DFT results

r2SCAN+rVV10 run on cubic lanthanum monosulfide (100) on cubic magnesium aluminate (100) finished: shortest film–substrate distance = 2.38 Å